According to GGA-PBEsol, the (010) surface of GeSi2N4 (P21/m) (4.4 Å film) has a calculated band-gap energy of 0.67 eV.
According to r²SCAN, CsRbNaScF6 (No. 216) has a calculated band-gap energy of 7.84 eV.
According to PBE0@PBE, a free-standing 2D crystal of W2S3Se (No. 10) (4-layer-thick film) has a calculated band-gap energy of 2.19 eV.
According to r²SCAN, cesium tetrachlorozincate (Cs2ZnCl4) (No. 11) has a calculated band-gap energy of 5.32 eV.
At the HSEsol level, a free-standing 2D crystal of Sc4SeTe5 shows a calculated band-gap energy of 0.95 eV.
In the lab, bulk GeTe (R3m) shows an optical gap of 0.8 eV (crystalline, approximate absorption edge, probably Burstein-shifted above the true gap). According to GGA-PBE, the (11-20) surface of alpha-germanium telluride (6.3-Å-thick slab) has a calculated band-gap energy of 0.63 eV.
According to PW91, ScAlBr2Cl4 (No. 2) has a calculated band-gap energy of 2.08 eV.
According to r²SCAN, a (001) thin film of Zr2Ag (~12 Å thick, outermost Zr replaced by Ti) has a calculated band-gap energy of 0.00 eV.